Compound & Symmetry & Theory & Result & experiment \\
\hline
tetragonal Nb$_{2}$MnAl$_{5}$ & P4/nmm, tetragonal & r2SCAN meta-GGA & ρ 4.94 g/cm^3; energy above the convex hull of competing phases 39 meV/atom; cohesive energy 4.64 eV atom⁻¹; D(E$_{F}$) 0.35 per eV per atom & - \\
triclinic silicon telluride (Si$_{2}$Te$_{3}$) & P1, triclinic & rev-vdW-DF2 & ρ 4.37 g/cm^3; energy above the convex hull of competing phases 12 meV/atom & Si2Te3 (P-31c): density 4.39 g/cm³ \\
monoclinic nickel pyrovanadate (Ni$_{2}$V$_{2}$O$_{7}$) & P2$_{1}$/c, monoclinic & r²SCAN+U & ρ 4.40 g/cm^3; energy above the convex hull of competing phases -5 meV/atom & - \\
trigonal PdTiS$_{2}$ & P3m1, trigonal & r²SCAN+rVV10 & ρ 5.21 g/cm^3; cohesive energy 4.90 eV atom⁻¹ & - \\
triclinic GeTeSe$_{4}$ & P1, triclinic & r²SCAN+rVV10 & ρ 4.91 g/cm^3; energy above the convex hull of competing phases 29 meV/atom; cohesive energy 3.02 eV atom⁻¹ & - \\
hexagonal Sc$_{2}$VN$_{3}$ & P6$_{3}$/mmc, hexagonal & r2SCAN meta-GGA & ρ 4.94 g/cm^3; cohesive energy 6.34 eV atom⁻¹ & - \\
monoclinic LiCa$_{6}$Ni$_{3}$O$_{12}$ & C2, monoclinic & r2SCAN meta-GGA & ρ 4.06 g/cm^3; energy above the convex hull of competing phases 72 meV/atom; cohesive energy 5.09 eV atom⁻¹ & - \\
rhombohedral Ba$_{3}$Sm$_{4}$O$_{9}$ & R$\bar{3}$c, rhombohedral & r²SCANh & ρ 6.64 g/cm^3; energy above the convex hull of competing phases 14 meV/atom & - \\
hexagonal YSc$_{2}$Be$_{3}$Al$_{3}$Si$_{3}$C$_{9}$ & P6$_{3}$, hexagonal & r2SCAN meta-GGA & ρ 3.55 g/cm^3; cohesive energy 5.95 eV atom⁻¹ & - \\
BiFe2SbO8 & Imm2 & r²SCAN+U & ρ 6.80 g/cm^3 & - \\
tetragonal ZnAlGeN$_{3}$ & I$\bar{4}$2d, tetragonal & r2SCAN meta-GGA & ρ 5.21 g/cm^3; energy above the convex hull of competing phases 17 meV/atom; cohesive energy 4.64 eV atom⁻¹ & - \\
tetragonal Mn$_{2}$Rh$_{4}$SnGe & P4/mmm, tetragonal & r2SCAN meta-GGA & ρ 10.19 g/cm^3; energy above the convex hull of competing phases 7 meV/atom; cohesive energy 5.00 eV atom⁻¹; D(E$_{F}$) 0.30 per eV per atom & - \\
trigonal Li$_{4}$CaSeI$_{4}$ & P3m1, trigonal & r2SCAN meta-GGA & ρ 3.47 g/cm^3; energy above the convex hull of competing phases 50 meV/atom; cohesive energy 3.12 eV atom⁻¹ & - \\
tetragonal Mg$_{2}$HfAs & P4/nmm, tetragonal & r²SCAN+rVV10 & ρ 6.00 g/cm^3; energy above the convex hull of competing phases 199 meV/atom; cohesive energy 3.74 eV atom⁻¹; D(E$_{F}$) 0.45 per eV per atom & - \\
hexagonal ZnGaPO & P6$_{3}$mc, hexagonal & r²SCAN+rVV10 & ρ 4.70 g/cm^3; energy above the convex hull of competing phases 203 meV/atom; cohesive energy 3.69 eV atom⁻¹; D(E$_{F}$) 0.06 per eV per atom & - \\
tetragonal Ca$_{3}$Sc & P4/mmm, tetragonal & r2SCAN meta-GGA & ρ 1.83 g/cm^3; energy above the convex hull of competing phases 199 meV/atom; cohesive energy 2.37 eV atom⁻¹; D(E$_{F}$) 0.79 per eV per atom & - \\
tetragonal BaYCu$_{2}$O$_{5}$ & P4/mmm, tetragonal & r2SCAN meta-GGA & ρ 6.46 g/cm^3; energy above the convex hull of competing phases 23 meV/atom; cohesive energy 5.25 eV atom⁻¹; D(E$_{F}$) 0.04 per eV per atom & - \\
CuO & Pbcm & r²SCAN+U+rVV10 & ρ 6.66 g/cm^3; energy above the convex hull of competing phases 24 meV/atom & CuO (tenorite, C2/c): density 6450 kg/m³, or 6.45 g/cm³ \\
La2InAl & Fm-3m & r2SCAN meta-GGA & ρ 5.92 g/cm^3; energy above the convex hull of competing phases 65 meV/atom; cohesive energy 3.96 eV atom⁻¹; D(E$_{F}$) 0.34 per eV per atom & - \\
trigonal Mg$_{2}$ZnP$_{2}$ & P3m1, trigonal & r2SCAN meta-GGA & ρ 3.21 g/cm^3; energy above the convex hull of competing phases 14 meV/atom; cohesive energy 2.98 eV atom⁻¹ & - \\
triclinic Nb$_{2}$SeS$_{2}$ & P$\bar{1}$, triclinic & r²SCAN+rVV10 & ρ 5.62 g/cm^3; energy above the convex hull of competing phases 145 meV/atom; cohesive energy 5.59 eV atom⁻¹; D(E$_{F}$) 0.17 per eV per atom & - \\
trigonal GaCrMoTe$_{4}$ & P3, trigonal & r²SCAN+rVV10 & ρ 6.41 g/cm^3; energy above the convex hull of competing phases 81 meV/atom; cohesive energy 3.56 eV atom⁻¹; D(E$_{F}$) 0.18 per eV per atom & - \\
monoclinic CeV$_{3}$O$_{9}$ & P2$_{1}$/m, monoclinic & r2SCAN meta-GGA & ρ 5.01 g/cm^3; energy above the convex hull of competing phases 66 meV/atom; cohesive energy 6.12 eV atom⁻¹ & - \\
hexagonal Ti$_{3}$Mn$_{3}$SnGe$_{2}$ & P$\bar{6}$2m, hexagonal & r2SCAN meta-GGA & ρ 6.43 g/cm^3; cohesive energy 4.30 eV atom⁻¹; D(E$_{F}$) 0.305 per eV per atom & - \\
triclinic BiTa$_{2}$S$_{7}$ & P$\bar{1}$, triclinic & r²SCAN+rVV10 & ρ 6.03 g/cm^3; energy above the convex hull of competing phases 90 meV/atom; cohesive energy 4.86 eV atom⁻¹ & - \\
monoclinic Ni$_{2}$NbO$_{5}$ & P2, monoclinic & r²SCAN+U & ρ 5.57 g/cm^3; energy above the convex hull of competing phases 38 meV/atom & - \\
Bi4O7 & P-1 & r2SCAN meta-GGA & ρ 9.14 g/cm^3; energy above the convex hull of competing phases -14 meV/atom; cohesive energy 3.80 eV atom⁻¹ & - \\
orthorhombic LaFeGeSi & Cmcm, orthorhombic & r2SCAN meta-GGA & ρ 6.30 g/cm^3; energy above the convex hull of competing phases 81 meV/atom; cohesive energy 4.83 eV atom⁻¹; D(E$_{F}$) 0.32 per eV per atom & - \\
Cu2CoSbO5 & C2 & r²SCAN+U+rVV10 & ρ 6.29 g/cm^3; energy above the convex hull of competing phases 88 meV/atom; D(E$_{F}$) 0.26 per eV per atom & - \\
rhombohedral Nb$_{3}$P$_{4}$ & R$\bar{3}$m, rhombohedral & r²SCAN+rVV10 & ρ 5.77 g/cm^3; energy above the convex hull of competing phases 127 meV/atom; cohesive energy 5.79 eV atom⁻¹; D(E$_{F}$) 0.41 per eV per atom & - \\
orthorhombic Li$_{2}$IrPtCdAl$_{3}$ & Pmm2, orthorhombic & r²SCAN+rVV10 & ρ 8.55 g/cm^3; cohesive energy 4.35 eV atom⁻¹; D(E$_{F}$) 0.303 per eV per atom & - \\
orthorhombic Ge$_{2}$Se$_{5}$ & C222$_{1}$, orthorhombic & r²SCAN+rVV10 & ρ 4.64 g/cm^3; energy above the convex hull of competing phases 31 meV/atom; cohesive energy 3.32 eV atom⁻¹ & - \\